Formula & Space group & Functional & ε$_{inf}$ & Index of refraction & Optical anisotropy Δn & Normal-incidence reflectance below the band gap & Electronic polarisability [Å³ per formula unit] \\
\hline
Rb$_2$UO$_2$Cl$_4$·2H$_2$O & P$\bar{1}$ & HSE & 2.48 & 1.58 & 0.072 & 0.050 & 23.6 \\
InZn$_2$PN$_4$ & Pmn2$_1$ & HSE & 5.08 & 2.25 & 0.068 & 0.149 & 12.7 \\